{"compound": "dication [Cu(NH2OH)2(H2O)4]²⁺ in water", "system": "octahedral, doublet, ligand bound by 1 O on N and 1 amine N, protonated at O on N and amine N; ligand, in any protonation state: hydroxylamine", "method": "B3LYP-D4/C-PCM with no outer waters", "O–H distance for the bond involving the most positive hydrogen atom [Å]": 0.972, "zero point energy EZP [kJ/mol]": 483.7, "copper coordination number (CN)": 6}
{"compound": "aqueous species RuF3(OH)2(H2O)⁻", "system": "octahedral, spin multiplicity 3", "method": "B3LYP-D4/C-PCM with no outer waters", "O–H distance for the bond involving the most positive hydrogen atom [Å]": 0.973, "zero point energy EZP [kJ/mol]": 152.9, "ruthenium coordination number (CN)": 6}